Calculated properties

Compound & Symmetry & System & Theory & Remark & Result \\
\hline
SiH2Cl2 adsorbed at 13.4 Si nm⁻² precoverage on the Ni-terminated δ-Ni2Si(100) surface (axes b<a<c) & - & 1.05 nm² cell & optB88-vdW//rev-vdW-DF2 & the same calculation in rev-vdW-DF2 missed its lab check on clean surfaces; it may split as it lands; it binds differently on the clean surface & ΔE_ads relative to the clean surface (positive = weaker adsorption) 1.21 eV \\
amorphous Ga-Zn-O with Ga:Zn = 1:2 & - & O atom (bonded to 2 Ga and 2 Zn; 3.26 Å from the defect) at interstitial H (charge -1; as a hydroxyl; nearest metals Ga at 2.4 Å, Ga at 2.6 Å, Zn at 2.6 Å, Zn at 2.8 Å and Zn at 3.0 Å) & LAK on r2SCAN geometries & such values missed their lab check; a learned potential made the glass; metals trap two of the electrons, and in HSE06 such forms are almost never as stable as charge +1; the sign means little, as η is near 1 & ¹⁷O quadrupolar coupling constant C_Q -1.34 MHz \\
amorphous In-Zn-O with In:Zn = 5:1 & - & In atom (with a share of the trapped electrons; neighbours O at 2.09, 2.11, 2.16 and 2.19 Å; nearest metal Zn at 2.98 Å; 2.12 Å from the defect) at an O vacancy (charge 0; the missing O was bonded to 3 In and 1 Zn; nearest metals In at 2.1 Å, Zn at 2.1 Å, In at 2.1 Å, In at 2.4 Å and In at 3.8 Å) & r2SCAN ΔSCF & not checked against measurements; a learned potential made the glass; it may ionize in a larger cell & In 3d chemical shift in binding energy, referenced to the average of all In sites in the defect-free film -0.35 eV \\
gaseous Si(OtBu)2 & - & name: bis(tert-butoxo)silicon & G0W0@ωB97X-D3(BJ)//ωB97X-D3(BJ) & - & ionisation energy of occupied level 7, counted from the highest, degenerate levels grouped 13.2 eV; ionisation energy of occupied level 8, counted from the highest, degenerate levels grouped 13.5 eV; ionisation energy of occupied level 9, counted from the highest, degenerate levels grouped 14.0 eV; ionisation energy of occupied level 10, counted from the highest, degenerate levels grouped 14.3 eV; ionisation energy of occupied level 11, counted from the highest, degenerate levels grouped 14.6 eV; ionisation energy of occupied level 12, counted from the highest, degenerate levels grouped 15.5 eV \\
diamond (C) & - & substitutional cadmium impurity, charge -1, spin 1/2, about C3v symmetry, nucleus: C with 4 C at 1.52 to 1.55 Å, 2.29 Å from the atom with the most spin, mean of 3 alike & HSE06 hybrid DFT & - & smallest-magnitude principal component of the carbon-13 HFC tensor 29.2 MHz; intermediate-magnitude principal value of the ¹³C hyperfine tensor 29.5 MHz; largest-magnitude principal component of the carbon-13 HFC tensor 42.8 MHz; part of the ¹³C hyperfine constant a_iso due to core-electron spin polarization -4.01 MHz \\
the reaction Ir(hfac)* + O* → Ir(CF3C(O)CC(CF3)O)* + OH* on Ir(100) & - & hfac: hexafluoroacetylacetonate & harmonic transition-state theory on rev-vdW-DF2 & this method missed its lab check on barriers & log10(kf/s⁻¹) at 200 °C, per site at unit coverages 3.8; log10(kf/s⁻¹) at 300 °C, per site at unit coverages 5.5; log10(kf/s⁻¹) at 400 °C, per site at unit coverages 6.7; common logarithm of the rate constant of the back reaction in s⁻¹ per site, at 300 °C and unit coverages 1.7 \\
amorphous In-Ga-Zn oxide (In:Ga:Zn = 4:1:1) & - & Ga atom (neighbours O at 1.84, 1.85, 1.85 and 1.88 Å; nearest metal In at 3.06 Å), defect-free, quenched sample 7 & LAK ΔSCF on r2SCAN geometries & not checked against measurements; a learned potential made the glass & Ga 2p chemical shift in binding energy, referenced to the average of all Ga sites in the defect-free film 0.15 eV \\
Si(110), with one H on each top Si atom & - & etch step (*Si)(*SiH)2Si• + CH3Cl(g) → (*Si)(*SiH)2SiCl + CH3(g) (the dangling bond taking Cl from CH3Cl), 1.25 nm² cell & RPBE//r2SCAN+rVV10 & r2SCAN+rVV10 missed its lab check on barriers; semilocal DFT tends to lower or remove radicals' barriers & activation barrier relative to the adsorbed reactants 0.41 eV; transition-state energy relative to the separated reactants 0.51 eV; activation energy of the reverse reaction starting from the adsorbed products 0.62 eV; effective barrier (largest energy rise from an earlier to a later state along the pathway, including desorption) 0.51 eV \\
alpha-Al2O3 & R-3c & Mg on Al's site next to N on O's site, charge 0, spin 1, about C1 symmetry, nucleus: O with 3 Al at 1.83 to 1.94 Å and 1 Mg at 2.07 Å, 2.7 Å from the atom with the most spin & HSE06 hybrid DFT & the sign means little, as η is near 1 & ¹⁷O quadrupolar coupling constant CQ 2.46 MHz; asymmetry parameter of the electric-field-gradient (EFG) tensor 0.95 \\
Mo(PF3)6 adsorbed on Si-terminated hexagonal MoSi2(10-11) & - & - & detailed balance with unit sticking on optB88-vdW//rev-vdW-DF2 & the same calculation in rev-vdW-DF2 missed its lab check on binding energies & log10 of the desorption rate constant in s⁻¹ at 200 °C 10.8; log10 of the desorption rate constant in s⁻¹ at 300 °C 11.9; log10 of the desorption rate constant in s⁻¹ at 400 °C 12.7 \\
monoclinic HfO2 & P2_1/c, no. 14 & lutetium incorporated on the hafnium sublattice adjacent to sulfur incorporated on the oxygen sublattice, charge +1, on the O site with 3 Hf at 2.04 to 2.14 Å & r2SCAN meta-GGA & such values missed their lab check, which had only other elements & initial-state Hf 4f core-level binding-energy shift relative to the perfect crystal (single atom 2.6 Å from the defect center, lower value of the 2 inequivalent sites at that distance) 0.19 eV; initial-state Hf 4f core-level binding energy shift relative to the pristine crystal for an atom 2.6 Å from the defect center (higher value of 2 inequivalent site types at that distance) 0.27 eV; initial-state ΔBE(Hf 4f) vs. defect-free crystal (single atom at r = 3.4 Å from defect center) 0.24 eV; initial-state ΔBE(Hf 4f) vs. defect-free crystal (single atom at r = 4.0 Å from defect center) 0.43 eV \\
Ruddlesden-Popper Sr4Hf3O10 & - & (001) film at +2% biaxial strain, space group P21/c & r2SCAN+rVV10 & not checked against measurements; the Ruddlesden-Popper cell can't hold tilts that may lower it & effective number of nearest neighbors around Hf 6; maximum displacement d_max of Hf from its ideal site 0.11 angstrom; maximum displacement d_max of O from its ideal site 0.43 angstrom \\
low-density a-InGaZnO4 (ρ = 4.75 g/cm³) & - & O atom (neighbours Zn at 1.91 Å (which has 3 O), In at 2.10 Å (5 O), In at 2.10 Å (4 O); 2.87 Å from the defect) at an O vacancy (charge 0; the missing O was bonded to 2 In, 1 Ga and 1 Zn; nearest metals Zn at 1.8 Å, Ga at 1.9 Å, In at 2.6 Å, In at 2.6 Å and Ga at 3.3 Å), 1 eV broadening, energy scale calibrated to ZnO's measured peak & LAK with a full core hole on r2SCAN geometries & not checked against measurements; a learned potential made the glass & oxygen K-edge photoabsorption cross section at peak 1 of 3 1.53 Mb; oxygen K-edge photoabsorption cross section at peak 2 of 3 0.43 Mb; O K-edge XAS peak height (absolute cross section, 3rd of 3 peaks) 0.57 Mb \\
perovskite BaZrO3 with 2 Nb for Zr and 1 Ba vacancy in 8 formula units & - & lowest arrangement found, stress-free, space group R-3m, pseudocubic axes a ≤ b ≤ c, single domain at 0 K and fixed strain & DFT-LDA & the same calculation in r2SCAN+rVV10 missed its lab check & lowest eigenvalue of ε(0) 66.4; second-largest principal static dielectric constant 66.4; static dielectric constant εs (largest principal component) 90.2 \\
Ga2O3 in the amorphous state & - & Ga atom (bonded to 4 O; 3.38 Å from the defect) at an O vacancy (charge 0; the missing O was bonded to 3 Ga; nearest metals Ga at 1.4 Å, Ga at 1.7 Å, Ga at 2.3 Å, Ga at 3.3 Å and Ga at 3.4 Å) & r2SCAN meta-GGA & such values missed their lab check; a learned potential made the glass; includes a lasting rearrangement of the glass; the sign means little, as η is near 1 & NQCC C_Q for Ga-71 20.1 MHz; EFG tensor asymmetry 0.96 \\
Zn3MgSe4 & P-43m, no. 215 & phosphorus incorporated on the selenium sublattice, an ordered alloy & DD-RSH-CAM & a charge may not be stable; this method missed its lab check & charge-state transition level (3+/+) referenced to the VBM 0.28 eV; charge-state transition level (3+/+) under the CBM 3.09 eV \\
amorphous In-Ga-O with In:Ga = 1:1 & - & Ga atom (bonded to 4 O; 2.88 Å from the defect) at an O vacancy with one H 3.3 Å away (charge -1; as H on metal; the missing O was bonded to 1 In and 2 Ga; the metals nearest to the vacant site are In at 1.5 Å, Ga at 1.7 Å, Ga at 2.7 Å, Ga at 3.5 Å and In at 3.7 Å) & r2SCAN meta-GGA & such values missed their lab check; a learned potential made the glass; metals trap two of the electrons, and in HSE06 such forms are almost never as stable as charge +1 & NQCC C_Q for Ga-71 31.3 MHz; EFG tensor asymmetry 0.26 \\
amorphous Ga-Zn-O with Ga:Zn = 1:5 & - & O atom (bonded to 1 Ga and 2 Zn; 3.47 Å from the defect) at interstitial H (charge -1; as a hydroxyl; nearest metals Zn at 2.4 Å, Ga at 2.4 Å, Zn at 2.5 Å, Zn at 2.7 Å and Zn at 2.7 Å) & LAK on r2SCAN geometries & such values missed their lab check; a learned potential made the glass; metals trap two of the electrons, and in HSE06 such forms are almost never as stable as charge +1; includes a lasting rearrangement of the glass & ¹⁷O quadrupolar coupling constant C_Q 3.07 MHz \\
hexagonal La2O3 & - & germanium incorporated on the lanthanum sublattice adjacent to silicon incorporated on the lanthanum sublattice, charge 0, C1 but nearly Cs symmetry, atom: the defect's Si, with 4 O as neighbours & r2SCAN meta-GGA & - & Einstein frequency along the stiffest axis (all other atoms fixed) 659 cm^-1; middle principal Einstein frequency of the atom with the rest of the lattice held fixed 619 cm^-1; lowest principal Einstein frequency of the atom with the rest of the lattice held fixed 581 cm^-1 \\
Si(111) with an overlayer of Si3N4 & - & N atom (bonded to 1 H at 1.01 Å and 2 Si at 1.67 to 1.72 Å; 5.7 Å from the defect's centre; 1.5 Å into the amorphous Si3N4 from the interface) at an N vacancy (charge 0; spin moment 1 μB; 1.2 Å into the amorphous Si3N4 from the interface) in a stack & PBEsol ΔSCF on HSE06 geometries & atoms' shifts narrowly missed their lab check; one small model of the interface; the mean of any spin-split line & core-level shift (CLS) of N 1s from its mean binding energy inside the pristine (defect-free) amorphous Si3N4 0.05 eV \\
GaN & - & phosphorus incorporated on the nitrogen sublattice adjacent to a nitrogen self-interstitial, charge -1, C1 symmetry, local vibrational mode: the 3rd highest of 3 found about its light atoms, shared by the defect's P and N, in a phonon gap & r2SCAN meta-GGA & its lab check passed, but had no case like this & change in harmonic vibrational frequency on ¹⁵N labelling of the ¹⁴N atom of the defect -3.7 cm^-1 \\
HCOOH* dissociation to HCOO* + H* on N(CH3)2/Mo(110) with 4.5 N(CH3)2 species/nm² & - & 1.12 nm² cell & RPBE//rev-vdW-DF2 & not checked against measurements; the layer rearranges into a higher form than its reference, and a lower one may exist; an adsorbed state may be short-lived & energy change of the surface reaction, each species adsorbed on its own -0.85 eV \\
bare anatase TiO2(101) & - & N atom (bonded to O of the surface) of reacted NF3 (split into NO (with O from the slab, with no bond to the surface) and 3 × F (on Ti)), coverage 0.86 per nm² & r2SCAN+rVV10 & other products may be lower & distance from adsorbate N to the bonded surface O atom 1.08 angstrom; height above the topmost non-hydrogen atom of the adsorbate-free surface 2.0 angstrom \\
N on O's site near the interface of amorphous Al2O3 on amorphous InGa3Zn2O8 & - & 6.3 Å into the amorphous InGa3Zn2O8 from interface 1, at a site bonded to 1 Ga + 2 In + 1 Zn & HISS & one site in one model; a metastable level in HSE06; includes a wider rearrangement of the stack; a lower state of another sort isn't counted; not converged with the cell's size; an unsure charge correction; the same calculation in HSE06 missed its lab check & trap energy ET − EV for the +5/+4 transition, with respect to the a-InGa3Zn2O8 valence band 2.75 eV; trap energy ET − EV for the +4/+3 transition, with respect to the a-InGa3Zn2O8 valence band 2.69 eV \\
amorphous In-Ga-Zn oxide (In:Ga:Zn = 3:2:1) & - & Ga atom (bonded to 4 O; 2.65 Å from the defect) at an O vacancy (charge +2; the missing O was bonded to 1 In, 2 Ga and 1 Zn; nearest metals In at 2.3 Å, Zn at 2.4 Å, Ga at 2.6 Å, Ga at 2.7 Å and Ga at 3.1 Å) & r2SCAN meta-GGA & not checked against measurements; a learned potential made the glass; without the cell's charged background, about 0.2 eV higher per unit of positive charge; with the core hole its sign may differ & initial-state Ga 1s core-level shift (CLS) from the mean Ga binding energy in the defect-free film 0.32 eV; Ga 1s binding energy shift without final-state effects, relative to the same atom in the absence of the defect 0.27 eV \\
amorphous In-Zn-O with In:Zn = 1:2 & - & O atom (bonded to 1 In and 3 Zn; 3.79 Å from the defect) at interstitial H (charge +1; as a hydroxyl; nearest metals Zn at 2.3 Å, Zn at 2.5 Å, Zn at 2.5 Å, In at 2.6 Å and Zn at 2.7 Å) & r2SCAN meta-GGA & not checked against measurements; a learned potential made the glass; without the cell's charged background, about 0.2 eV higher per unit of positive charge; with the core hole its sign may differ & initial-state O 1s core-level shift (CLS) from the mean O binding energy in the defect-free film -0.10 eV; O 1s binding energy shift without final-state effects, relative to the same atom in the absence of the defect 0.15 eV \\
GaAs & - & silicon incorporated on the arsenic sublattice adjacent to zinc incorporated on the gallium sublattice, charge -1, spin 1/2, about C3v symmetry, nucleus: Ga with 1 Si at 2.38 Å and 3 As at 2.46 to 2.49 Å, 2.38 Å from the atom with the most spin, mean of 3 alike & DD-PBE0 on HSE06 geometries & the isotropic part lacks core polarization & isotropic hyperfine parameter a(⁶⁹Ga) -12.3 MHz; anisotropic part (A∥ − a_iso)/2 of the ⁶⁹Ga hyperfine interaction 3.31 MHz \\
α-cristobalite SiO2(101) with 4.9 single silanols per nm² & - & reaction O-SiMeCl2* + NH3 → O-SiMeCl(NH2)* + HCl (co-reactant's ligand exchange; following O-H* + SiMeCl3 → O-SiMeCl2* + HCl; the grafted Si is bonded to one O of the surface), 1.63 nm² cell & RPBE//r2SCAN+rVV10 & not checked against measurements & adsorption energy E_ads of the reactant (negative = exothermic) -0.40 eV; reaction energy from separated reactants to separated products 0.27 eV; reaction energy from separated reactants to separated products at the most favorable site found 0.23 eV; pre-desorption reaction energy E_rxn (vs. separated reactants) 0.17 eV; energy of desorption of the volatile reaction product 0.10 eV \\
CHCNH* on Pt(111) & - & - & r2SCAN+rVV10//rev-vdW-DF2 & the same calculation in rev-vdW-DF2 missed its lab check & formation energy E_f with respect to gaseous CH4, NH3 and H2 3.01 eV \\
amorphous In-Ga-O with In:Ga = 2:1 & - & Ga atom (bonded to 5 O at 1.90 to 2.10 Å), defect-free, quenched sample 4 & HSE06 on r2SCAN geometries & such values missed their lab check; a learned potential made the glass & NQCC C_Q for Ga-71 26.5 MHz \\
MgO & - & nickel incorporated on the magnesium sublattice, charge -1, spin 1/2, about D2h symmetry, nucleus: Ni with 6 O at 2.15 to 2.26 Å, part of the defect and with the most spin & DD-PBE0 on HSE06 geometries & transition-metal guests' couplings missed their lab check; the orbital term is left out, and may be large & axial nickel-61 hyperfine coupling constant b (convention A∥ = a + 2b) -94.6 MHz \\
Hf2Si2O5N2 in the amorphous state & - & reaction Si-N + H2 → Si-H + H-N of one molecule with one Si-N bond, at one 1.78 Å bond picked for a low product, with the attacked Si bonded to 3 O and 1 N, and the leaving N to 3 Si at angles of 116° and 120° to the bond & r2SCAN+rVV10 & a learned potential made the glass & theoretical Eg (Γ point, unreacted cell without the molecule) 3.23 eV; theoretical supercell band gap at Γ with the unreacted molecule nearby 3.25 eV; theoretical electronic gap of the cell at k = 0 in the transition state (TS) 3.28 eV; theoretical Γ-point band gap of the product supercell 3.22 eV \\